{"compound": "unsupported 8-cation-layer (011) slab cleaved from ferroelectric o-ZrO2 (Pca21)", "system": "bare slab, polar direction along c, face labels follow the polarization of the bulk-truncated structure", "method": "PBEsol on r2SCAN+rVV10 geometries", "remark": "not checked against measurements", "bulk energy difference ΔE, parent phase minus monoclinic (P21/c) phase [meV per cation]": 52.3}
{"compound": "t-Hf0.5Zr0.5O2 (110) slab in vacuum (P42/nmc, 6 cation layers)", "system": "Miller indices referred to a 3.6 × 3.6 × 5.2 Å cell, alternating Hf and Zr planes, clean surface", "method": "r2SCAN on r2SCAN+rVV10 geometries", "remark": "not checked against measurements", "bulk energy difference ΔE, parent phase minus monoclinic (P21/c) phase [meV per cation]": 114.1}
{"compound": "free-standing (101) slab of nonpolar orthorhombic (Pbcn) HfO2 with 3 cation layers", "system": "pristine surface, indexed using lattice parameters 4.9, 5.7 and 5.2 Å", "method": "r2SCAN on r2SCAN+rVV10 geometries", "remark": "not checked against measurements", "bulk energy difference ΔE, parent phase minus monoclinic (P21/c) phase [meV per cation]": 92.7}